* ZrFe₄Si₂(100) slab (P4₂/mnm, #136), slab thickness = 6.8 Å: HSE06 (remark: doubtful) work function 4.69 eV
* SrRuRhP₂(100) slab (I4̄m2, #119), slab thickness = 3.9 Å: HSE06 work function 4.47 eV
* ZrV2Ru3 (P4/mmm): mBEEF (remark: doubtful: it includes the strain energy of another functional's geometry) formation energy per atom -0.44 eV/atom
* Fe3O4 (Cmcm), Si substituting for Fe (site 1 of 2), 1 in 18: r²SCAN (remark: not the ground state) net magnetic moment of the simulation cell (spin only) 78 μ_B, largest local spin magnetic moment μ_spin 3.927 μ_B
* CaAu3Zn3, (0001) film, about 10 Å thick (on the ordered crystal's own axes), with Sr for the outermost Ca: r²SCAN electronic DOS in a window of about ±0.2 eV centered on the Fermi energy 0.356 states/eV per atom
* Ti₆C₂O (P4₂/mnm, #136): rMS-RPBEl (remark: doubtful: it includes the strain energy of another functional's geometry) formation energy per atom -1.06 eV/atom
* ScGaAl (P6̄m2, #187), Cd on the Ga site (Cd_Ga), 1/12 substitution: PBEsol (remark: doubtful) electronic DOS in a window of about ±0.4 eV centered on the Fermi energy 0.381 states/eV per atom
* CaY₃(101̄0) slab (P6₃/mmc, #194), slab thickness = 12.6 Å: HSE06 work function 3.21 eV
* Ga₆N₅Sb (Pm, #6), neutral O in an interstitial position (Oᵢ), 24-site supercell: PBEsol electronic DOS in a window of about ±0.4 eV centered on the Fermi energy 0.096 states/eV per atom
* L21 TiCu₂Al, Ni on the Al site (Ni_Al), 1/8 substitution: PBEsol substitution energy 0.66 eV
* ZrBrCl (R3m, #160), 2D sheet, 3-layer: LDA (remark: doubtful) ionization energy 4.26 eV
* SrSbO₂Cl (Cmcm, #63): SevenNet-0+D3(BJ) (machine-learned potential) (remark: without LO-TO splitting) highest Γ-point phonon frequency 580 cm⁻¹
* GaSiO₃(101̄1) slab (P3̄1m, #162), slab thickness = 10.1 Å: MS-B86bl electron affinity (EA) 3.27 eV
* Ba2Au4Zn3Ga (P-4m2), neutral H interstitial, 30-atom cell: HSE06 electronic DOS in a window of about ±0.4 eV centered on the Fermi energy 0.371 states/eV per atom
* MnZn₃Te₄ (P4̄2m, #111): mBEEF largest local spin magnetic moment μ_spin 4.344 μ_B
* Mg₂CdHgSe₄ (P3m1, #156), Al on the Cd site (Al_Cd), 1/4 substitution: r²SCAN+D3(BJ) computed widest gap in the density of states around EF 0.893 eV, computed electronic gap between occupied and empty levels 0.000 eV